Ir5MnMg2B2 [P4/mbm, no. 127], neutral B-on-Mn antisite, periodic cell with 40 atoms
functional: DFT (PBEsol)
remark: not the ground state
density of states within about 0.4 eV of the Fermi level: 0.361 states/eV per atom
spin polarisation near the Fermi level: 26.29 %
net spin moment of the cell: 8.549 μB
largest spin moment on one atom: 3.056 μB

HgMg2Se3 [Cc, no. 9]
functional: DFT-LDA
calculated band gap: 1.02 eV

Mn2Al [I4/mmm], Re substituting for Mn, 1 in 18
functional: WC
density of states within about 0.4 eV of the Fermi level: 0.817 states/eV per atom

dinickel silicide (Ni2Si) [P4/nmm, no. 129], (100) slab, 8.5-Å-thick slab
functional: HSE03
remark: doubtful: it includes the strain energy of another functional's geometry
surface energy: 1.95 J/m²

pyrite-type stannic oxide, Sn-site Be, site fraction 1/16
functional: DFT (PBEsol)
substitution energy: 3.62 eV

CuBaBSe3 [C2/m, no. 12], (001) slab, 21.2-Å-thick slab
functional: DFT (PBEsol)
surface energy: 0.14 J/m²

Bi3SbS2Te4 [Pm, no. 6]
functional: HISS
calculated smallest direct gap: 0.934 eV

beta-TaNO [P21/c, no. 14], Ta-site La, site fraction 1/8
functional: optB88-vdW
remark: doubtful: it includes the strain energy of another functional's geometry
substitution energy: 2.26 eV

TiTaPtAl3 [Amm2]
functional: PET-OMAD-S (machine-learned potential)
shear modulus (Hill average): 63.85 GPa
Young's modulus (Hill average): 167.4 GPa
Poisson's ratio (Hill average): 0.311
longitudinal speed of sound in a polycrystal: 5.062 km/s
transverse speed of sound in a polycrystal: 2.653 km/s
elastic Debye temperature: 355.1 K

Ag7Rh [Fm-3m, no. 225], Ag-site Zn (next to 12 Ag), 14.3% Zn substitution
functional: PBEsol+DMFT
largest lasting moment of a d shell in the paramagnet: 0.131 μB
largest instantaneous moment of a d shell: 1.122 μB

Au2V [Cmcm, no. 63]
functional: OFR2
magnetic moment: 0.63 μB per atom

Rh3Ti [Pm-3m, no. 221], Ti-site Zr, 25% Zr substitution
functional: HISS
density of states within about 0.4 eV of the Fermi level: 0.519 states/eV per atom